Simulation summary

r2SCAN run on antiperovskite Mn4N, +0.5% uniaxial strain along [001] (remark: without LO-TO splitting) finished: top zone-centre optical mode = 573 cm^-1